According to HSE03, a 2D form of Bi3SbTe6 (Cm) (1-layer slab) has an electron affinity of 4.30 eV. At the DFT-PBEsol level, a (001)-oriented film of KI (ca. 11 Å thick, outermost potassium exchanged for cesium) shows an electron affinity of 1.19 eV. According to DFT (LDA), a sheet of Janus SnSSe (P3m1) (2 layers) (remark: doubtful) has an electron affinity of 5.33 eV. At the DFT-PBEsol level, TiZrO4(100) surface (Pmn21) (3.9-Å-thick slab) shows an electron affinity of 3.37 eV. According to HSE06@PBE, rutile SnO2(100) surface (P42/mnm) (4.8-Å-thick slab) has an electron affinity of 6.16 eV. Experimentally, SnO2 (P42/mnm) has an electron affinity of 4.3 eV. According to DFT-PBEsol, the (010) surface of Ta2O5 (Cmmm) (6.6 Å film) has an electron affinity of 4.07 eV. Measurements on Ta2O5 (phase not stated) find an electron affinity of 3.3 eV. At the DFT-PBEsol level, TiHfO4(010) surface (Pc) (15.0-Å-thick slab) shows an electron affinity of 4.58 eV. At the PBE+D3(BJ) level, a 2D form of CaMg2Cl6 shows an electron affinity of 2.64 eV. At the PBE0@PBE level, theta-Al2O3(110) surface (C2/m) (8.6-Å-thick slab) shows an electron affinity of 2.53 eV. Measurements on Al2O3 (phase not stated) find an electron affinity of 1.92 eV. At the rSCAN level, a sheet of SnGeBi4Te8 (Cm) (2 layers) (remark: doubtful) shows an electron affinity of 5.27 eV. At the DFT-PBE level, AlYN2(11-20) surface (P3m1) (3.4-Å-thick slab) shows an electron affinity of 1.91 eV. According to hybrid DFT (HSE06), anatase-type ZrO2(110) surface (7.1-Å-thick slab) has an electron affinity of 2.17 eV. Measurements on ZrO2 (phase not stated) find an electron affinity of 2.5 eV. At the PBE+D4 level, a 2D form of In2SeS (P3m1) (1-layer slab) (remark: doubtful) shows an electron affinity of 4.52 eV. At the DFT-PBE level, the (11-20) surface of RbTiPBr2 (P-6m2) (8.4 Å film) shows an electron affinity of 4.00 eV. According to PBE0@PBE, SnGeO4(001) surface (P-421m) (6.1-Å-thick slab) has an electron affinity of 5.91 eV. According to DFT (r2SCAN), a 2D form of MoWO6 (Pm) (2 monolayers) (remark: doubtful) has an electron affinity of 6.99 eV.